Simulation summary

zinc scandium chromium oxide ZnSc2CrO6 [No. 26]; r2SCAN+U (remark: the magnetic order is undecided); net magnetic moment μ: 0.2 μB/atom
vanadium nickel hydride V2NiH6 [No. 11]; r2SCAN; shear modulus G: 54 GPa; Young's modulus of elasticity: 137 GPa
Co-Al compound Co7Al [No. 187]; r2SCAN; cell volume per atom: 11 A^3/atom
Y-Ni-Al compound YNi2Al3 [No. 191], (30-31)-oriented surface, treated as non-magnetic; r2SCAN; γ_surf: 1.7 J m⁻²
TiSb2 (titanium diantimonide) [No. 140]; r2SCAN+D4; net magnetic moment μ: 0.0 μB/atom
TeS7 [P21/c]; r2SCAN+rVV10; formation energy per atom: 0.0 eV/atom
Be2(BO3)(NO3) [C2]; r2SCAN+rVV10; cell volume per atom: 10 A^3/atom
Cu3HgMnAsO6 [No. 5]; r2SCAN+U; D_calc: 6.66 g/cc
Mn-Ga compound Mn2Ga [No. 139]; r2SCAN; net magnetic moment μ: 0.0 μB/atom; vs measured: Mn2Ga (D022, I4/mmm): saturation moment per atom = 0.47 μB
indium niobium ruthenium sulfide InNbRuS5 [No. 82]; r2SCAN+rVV10; highest magnetic moment on any atom: 0.37 μB; magnetisation μ0M: 0.00 T; magnetic energy difference ΔE = E_other − EFM (lowest-energy other order): -3 meV per magnetic atom
calcium manganese hafnium selenide CaMnHf2Se6 [No. 2]; r2SCAN; formation energy per atom: -1.5 eV/atom
copper vanadium fluoride CuVF4 [No. 65]; r2SCAN+U; D_calc: 4.31 g/cc; energy above the lowest-energy combination of other phases: 116 meV/atom; total DOS at the Fermi energy: 0.54 per eV per atom
MgSe (magnesium selenide) [No. 140]; DD-RSH-CAM with spin-orbit coupling; calculated Eg: 3.8 eV; vs measured: MgSe (zinc blende, F-43m): band gap = 4.05 eV (300 K)
nickel germanide Ni9Ge [No. 65]; r2SCAN; formation energy per atom: -0.1 eV/atom
Ba3YN3 [P21/c]; r2SCAN; cell volume per atom: 24 A^3/atom
lithium tantalum oxide Li2TaO3 [No. 5]; r2SCAN; net magnetic moment μ: 0.0 μB/atom
Hf2CO2 [P-1]; r2SCAN+rVV10; formation energy per atom: -2.6 eV/atom
Cr-Ru-Rh compound CrRu2Rh2 [No. 139]; r2SCAN; cell volume per atom: 14 A^3/atom
CoO [C2221]; r2SCAN+U; net magnetic moment μ: 0.0 μB/atom
zirconium titanium nitride ZrTi2N4 [No. 227]; r2SCAN; D_calc: 4.94 g/cc; energy above the lowest-energy combination of other phases: 116 meV/atom; cohesive energy per atom: 6.51 eV/atom
Pd8As [Cmmm]; r2SCAN; B0: 173 GPa
PtOF2 [No. 9]; r2SCAN+rVV10; cell volume per atom: 11 A^3/atom
lanthanum zinc oxide LaZnO2 [No. 38]; r2SCAN; cell volume per atom: 15 A^3/atom
bismuth niobium oxide BiNb2O7 [No. 14]; r2SCAN+rVV10; calculated smallest direct gap: 2.42 eV